Simulation summary

Compound & System & Functional & Hf–H distance for the bond formed in the reaction, in the product [angstrom] \\
\hline
α-cristobalite SiO2(101) with 4.9 single silanols per nm² & reaction O-Hf(NEtMe)3* + H2 → O-HfH(NEtMe)2* + HNEtMe (co-reactant's ligand exchange; following O-H* + Hf(NEtMe)4 → O-Hf(NEtMe)3* + HNEtMe; the grafted Hf is bonded to one O and one OH of the surface), 1.63 nm² cell & r²SCAN+rVV10 & 1.89 \\